Within r²SCAN, tantalum trialuminide (TaAl3) (space group I4/mmm) (D022 structure, shear on the (110) plane in the [1-10] direction, remaining stresses relaxed to zero) (remark: past the first instability in r2SCAN) is found to have a min. Ta-Al distance at max. stress (neighbors defined at zero strain) of 2.7 Å, a maximum Ta–Al bond length at peak stress (bonds as defined in the unstrained crystal) of 3.02 Å, a min. Al-Al distance at max. stress (neighbors defined at zero strain) of 2.7 Å and a longest Al–Al bond length at peak stress (bonds as defined in the unstrained crystal) of 3.00 Å.